DFT results

Task: estimate the CHGNet 0.3.0 (machine-learned potential) result for W3O8 (Cmmm) (+1.5% biaxial strain in the (001) plane).
Answer: V/N 12.5 Å^3/atom